1. gaseous chloromethane (CH3Cl), Cl atom (bonded to C), isolated molecule: r²SCAN+rVV10 length of the Cl–C bond 1.78 Å